First-principles data

With DFT (r2SCAN), we obtain for Sr₃Au₂Ge₄ (C2/m) an average Sr Bader charge of 1.44 e, an average Au Bader charge of -1.08 e and an average Ge Bader charge of -0.54 e.
With DFT (r2SCAN), we obtain for TiNi₂Au (Pmmn) an average Ti Bader charge of 1.51 e, an average Ni Bader charge of -0.27 e and an average Au Bader charge of -0.98 e.
Calculations on K₂ReBr₂Cl₄ (C2/m) with r2SCAN+rVV10 yield an average K Bader charge of 0.88 e, an average Re Bader charge of 1.71 e, an average Br Bader charge of -0.52 e and an average Cl Bader charge of -0.60 e.
With DFT (r2SCAN), we obtain for BaPd₂O₄ (I4₁/a) an average Ba Bader charge of 1.63 e, an average Pd Bader charge of 1.12 e and an average O Bader charge of -0.97 e.
Calculations on TiRhPdZn (I4̄m2) with DFT (r2SCAN) yield an average Ti Bader charge of 1.53 e, an average Rh Bader charge of -0.93 e, an average Pd Bader charge of -0.82 e and an average Zn Bader charge of 0.22 e.
With r2SCAN+U+rVV10, we obtain for KNaMoBr₆ (P3̄1c) an average K Bader charge of 0.85 e, an average Na Bader charge of 0.87 e, an average Mo Bader charge of 1.76 e and an average Br Bader charge of -0.58 e.
Calculations on ScInSn2Cl8 (P-1) with r2SCAN+rVV10 yield an average Sc Bader charge of 2.01 e, an average In Bader charge of 0.84 e, an average Sn Bader charge of 1.35 e and an average Cl Bader charge of -0.69 e.
Calculations on C₆H₆NO₆P (P2₁) with r2SCAN+rVV10 yield an average C Bader charge of 0.13 e, an average H Bader charge of 0.31 e, an average P Bader charge of 3.88 e, an average O Bader charge of -1.14 e and an average N Bader charge of 0.37 e.
With r2SCAN+U, we obtain for BiCu3Ni4O12 (Im-3) an average Bi Bader charge of 2.04 e, an average Cu Bader charge of 1.31 e, an average Ni Bader charge of 1.48 e and an average O Bader charge of -0.99 e.
With r2SCAN+rVV10, we obtain for TiTeS (P3m1) an average Ti Bader charge of 1.65 e, an average Te Bader charge of -0.60 e and an average S Bader charge of -1.04 e.
Calculations on Mg2Pt3In (Cmmm) with DFT (r2SCAN) yield an average Mg Bader charge of 1.63 e, an average Pt Bader charge of -1.32 e and an average In Bader charge of 0.71 e.
With r2SCAN+rVV10, we obtain for VN₃S₂Cl₂ (P1̄) an average V Bader charge of 1.98 e, an average N Bader charge of -1.38 e, an average S Bader charge of 1.65 e and an average Cl Bader charge of -0.57 e.
Calculations on MgAg6Zn2 (C2/c) with DFT (r2SCAN) yield an average Mg Bader charge of 1.57 e, an average Ag Bader charge of -0.36 e and an average Zn Bader charge of 0.30 e.
With DFT (r2SCAN), we obtain for Sc₄CSe (C2/c) an average Sc Bader charge of 1.08 e, an average C Bader charge of -2.66 e and an average Se Bader charge of -1.68 e.
With DFT (r2SCAN), we obtain for Hf₄Ni₃As₈ (P4̄m2) an average Hf Bader charge of 1.76 e, an average Ni Bader charge of -0.19 e and an average As Bader charge of -0.81 e.
Calculations on Y2Pd6Ge (P-3m1) with DFT (r2SCAN) yield an average Y Bader charge of 1.81 e, an average Pd Bader charge of -0.66 e and an average Ge Bader charge of 0.31 e.